Calculated properties

crystal & symmetry & method & result \\
\hline
Hf$_{4}$NiSi & P4/mcc, #124 & r²SCAN & volume 18.2 Å³ per atom \\
KMoO(PO$_{4}$)Cl & P4/nmm, #129 & r²SCAN+U & ⟨V$_{Bader}$⟩(K) 22.4 Å^3; ⟨V$_{Bader}$⟩(Mo) 10.0 Å^3; ⟨V$_{Bader}$⟩(P) 2.7 Å^3; ⟨V$_{Bader}$⟩(O) 16.3 Å^3; ⟨V$_{Bader}$⟩(Cl) 34.6 Å^3 \\
C$_{16}$H$_{14}$BrNO$_{2}$ & P2$_{1}$, #4 & r²SCAN+rVV10 & number of 2p electrons per nitrogen atom in filled states 3.6; centre of gravity of the occupied N 2p states with respect to the top of the valence band -3.09 eV; number of 4p electrons per bromine atom in filled states 5.0; centre of gravity of the occupied Br 4p states with respect to the top of the valence band -1.85 eV \\
Mg$_{2}$CuGa$_{8}$ & P4/mmm, #123 & r²SCAN & imaginary dielectric function ε$_{2}$ (interband only) at 3 eV 9.4; imaginary dielectric function ε$_{2}$ (interband only) at 5 eV 2.6 \\